r2SCAN meta-GGA predicts that Hf impurity at the Σ5 (310)[001] symmetric tilt grain boundary in face-centered cubic Cu (one solute atom per 0.81 nm²) (remark: not checked against measurements) has an E_seg^FS (substitutional site in bulk Cu → most stable site on either fracture surface, negative = bound) of -0.28 eV.